When Ca3ScBN4 (No. 12) is calculated with DFT-r2SCAN, the magnetic moment per atom is 0.0 μ_B/atom. When Rh2Ge3Te3 (R-3) is calculated with DFT-r2SCAN, the magnetic moment per atom is 0.0 μ_B/atom. We ran DFT-r2SCAN on NaBeAs (No. 194) and found that its magnetic moment per atom is 0.0 μ_B/atom. When GdMoO4Cl (No. 12) is calculated with DFT-PBE, the magnetic moment per atom is 0.0 μ_B/atom. When TlCu2VO4 (No. 86) is calculated with DFT-r2SCAN, the magnetic moment per atom is 0.0 μ_B/atom. We ran rev-vdW-DF2 on KTi2Cl6 (No. 162) (remark: the magnetic order is undecided) and found that its magnetic moment per atom is 0.3 μ_B/atom. When Na3Cu2OsO6 (C2/m) is calculated with DFT-r2SCAN, the magnetic moment per atom is 0.0 μ_B/atom. We ran r2SCAN+U on double perovskite Ca2FeSbO6 and found that its magnetic moment per atom is 0.0 μ_B/atom. We ran r2SCAN+rVV10 on Pb3Al3SbSi2O14 (No. 150) and found that its magnetic moment per atom is 0.0 μ_B/atom. When BaCuF4 (No. 148) is calculated with DFT-r2SCAN, the magnetic moment per atom is 0.2 μ_B/atom. When Mn9O8Cl2 (No. 12) is calculated with r2SCAN+U, the magnetic moment per atom is 0.3 μ_B/atom. We ran r2SCAN+rVV10 on NaAgS (No. 70) and found that its magnetic moment per atom is 0.0 μ_B/atom.